{"compound": "Mg5Ni3Sb (magnesium nickel antimonide)", "space_group": "C2", "method": "DFT (r2SCAN)", "magnetization M [Bohr magnetons per atom]": 0.0}